1. Y₃Co₂In₄ intermetallic [P6̄, hexagonal]: PET-OMat-S (machine-learned potential) softest optical mode frequency at q = 0 (negative if unstable) 81.31 1/cm
2. Na₃PTe₄ [Pmn2₁, orthorhombic]: PET-OMat-S (machine-learned potential) softest optical mode frequency at q = 0 (negative if unstable) 16.93 1/cm
3. thallium gold selenide TlAuSe [P4/nmm, tetragonal]: rev-vdW-DF2 softest optical mode frequency at q = 0 (negative if unstable) -50.54 1/cm
4. Co₅Al₂In intermetallic [Cmmm, orthorhombic]: PET-OMat-S (machine-learned potential) softest optical mode frequency at q = 0 (negative if unstable) 114.8 1/cm
5. cesium lithium iridium chloride CsLiIrCl₆ [P312, trigonal]: MACE-MPA-0 (machine-learned potential) softest optical mode frequency at q = 0 (negative if unstable) 36.37 1/cm
6. TaIrCuAl₅ intermetallic [P3m1, trigonal]: PET-OMat-S (machine-learned potential) softest optical mode frequency at q = 0 (negative if unstable) 75.03 1/cm
7. Al₂Cs₂Se₃S [Pm, monoclinic]: MACE-MPA-0 (machine-learned potential) softest optical mode frequency at q = 0 (negative if unstable) 31.53 1/cm
8. Al₂B₂PAs₃ [Cm, monoclinic]: PET-OMat-S (machine-learned potential) softest optical mode frequency at q = 0 (negative if unstable) 79.49 1/cm
9. gold copper germanide Au₄Cu₄Ge [I4/mmm, tetragonal]: MACE-MPA-0 (machine-learned potential) softest optical mode frequency at q = 0 (negative if unstable) 20.97 1/cm
10. Ir₂YGeP [I4mm, tetragonal]: HSE06 hybrid DFT softest optical mode frequency at q = 0 (negative if unstable) 88.78 1/cm
11. scandium phosphate (ScPO₄) [Cmcm, orthorhombic]: DFT (PBEsol) softest optical mode frequency at q = 0 (negative if unstable) 135.6 1/cm, direction-averaged optical dielectric constant 3.477, direction-averaged n(0) 1.865
12. hexagonal cadmium sulfide, +2% isotropic strain within the (101̄0) plane: DFT (PBEsol) softest optical mode frequency at q = 0 (negative if unstable) 43.40 1/cm
13. vanadium tungsten chromium nitride V₄WCr₃N₄ [Amm2, orthorhombic]: MACE-MPA-0 (machine-learned potential) softest optical mode frequency at q = 0 (negative if unstable) 53.60 1/cm
14. W₂Ru₅Ni intermetallic [Amm2, orthorhombic]: DFT (PBEsol) softest optical mode frequency at q = 0 (negative if unstable) 105.0 1/cm
15. FeAgCu₂ intermetallic [I4̄m2, tetragonal]: EAM (force field) softest optical mode frequency at q = 0 (negative if unstable) 119.7 1/cm
16. C₁₂H₁₆NiO₂S₈ [P1̄, triclinic], at 4 GPa: PET-MAD-S 1.6+D3(BJ) (machine-learned potential) softest optical mode frequency at q = 0 (negative if unstable) 73.15 1/cm
17. ZrTaAl intermetallic [P6₃/mmc, hexagonal]: EAM (force field) softest optical mode frequency at q = 0 (negative if unstable) -57.77 1/cm
18. Pd₇Cu intermetallic [Fmmm, orthorhombic]: GFN1-xTB (tight binding) softest optical mode frequency at q = 0 (negative if unstable) 70.73 1/cm
19. C₁₈H₁₂Br₄ [P1̄, triclinic]: PET-MAD-S 1.6+D3(BJ) (machine-learned potential) softest optical mode frequency at q = 0 (negative if unstable) 40.22 1/cm
20. NiAs-type titanium monoantimonide: DFT-LDA softest optical mode frequency at q = 0 (negative if unstable) 145.7 1/cm
21. Fe₅Ni₇ intermetallic [Cmmm, orthorhombic]: DFT (PBEsol) softest optical mode frequency at q = 0 (negative if unstable) 98.58 1/cm
22. Mg₃BeTeS₃ [Amm2, orthorhombic]: PET-OMAD-S+D3(BJ) (machine-learned potential) softest optical mode frequency at q = 0 (negative if unstable) 64.23 1/cm
23. C₂H₂N₂S [Pnma, orthorhombic]: r2SCAN+D3(BJ) softest optical mode frequency at q = 0 (negative if unstable) 17.19 1/cm
24. CoAu₂Sn₄ intermetallic [C2/m, monoclinic]: MACE-MPA-0 (machine-learned potential) softest optical mode frequency at q = 0 (negative if unstable) 43.10 1/cm